Computed values

1. interstitial phosphorus just below the rhodium (100) surface, 1.7 × 10¹⁴ P atoms/cm², most stable position in the 2.15–4.3 Å depth range: rev-vdW-DF2 (remark: a host atom moved far off its site) lowest of the three vibrational frequencies of P (host atoms fixed) 320 1/cm, ν_mid(P) (middle of 3 modes, fixed host) 321 1/cm, frozen-host frequency of the hardest of the three vibrational modes of the phosphorus atom 447 1/cm